First-principles data

When HfZrGe₂O₈ (No. 3) ((100) biaxial strain, ε = +0.5%) is calculated with DFT-PBE, the computed smallest direct gap is 2.996 eV.
When CaAl₂PbO₆ (No. 123) is calculated with r²SCAN+rVV10 (remark: doubtful: the average over energy may be far from the value at the Fermi level itself, and can even change the other way), the density of states within about 0.2 eV of the Fermi energy is 0.510 states/eV per atom.
When HfTe (No. 187) is calculated with DFT (r2SCAN), the computed energy gap is 0.00 eV.
When MgPbZnS₃ (No. 44) is calculated with DFT-PBE, the unit cell dimension a is 3.787 Å, the lattice parameter b is 5.695 Å, the c-axis length is 11.59 Å, the density is 5.224 g/cc, the mean nearest-neighbour (NN) spacing is 2.582 Å and the d_min(Mg–first shell) is 2.565 Å.